Calculated properties

When a GdPtP(11-20) slab (space group P-6m2, no. 187) (8.2 Å film) is calculated with r²SCAN, the work function is 3.85 eV.
When the (100) surface of BaMg2AuSi (space group I4mm) (6.8 Å film) is calculated with HSE06 (remark: doubtful: it includes the strain energy of another functional's geometry), the surface energy is 0.91 J/m².
We ran AM05 on the (110) surface of Zr2InAl (space group Pmmm) (10.0 Å film) and found that its work function is 3.82 eV.
When Sn_Ag (site 1 of 2) in Ag3PSe4 (space group Pmn21, no. 31) (1 in 12) is calculated with PET-OMat-S (machine-learned potential), the substitution energy is -0.05 eV.